Computed values

When V_O with 2 added H near the a-Al2O3/a-InGaZn4O7 interface (6.4 Å deep in a-InGaZn4O7, measured from interface 1) is calculated with r2SCAN (remark: one site in one model; a metastable level in HSE06; the glass itself may hold the carrier; the passivant doesn't stay bonded at the defect; a nearby site is lower; a lower state of another sort isn't counted; includes a wider rearrangement of the stack; the same calculation in HSE06 missed its lab check), the defect level (+3/+2) above EV of a-InGaZn4O7 is 0.44 eV.